DFT results

tetragonal Ti2WGe2(100) slab (P4/mbm), 13.2 Å film | r²SCAN | mean density of states in a window of roughly ±0.2 eV centred on EF: 0.598 states/eV per atom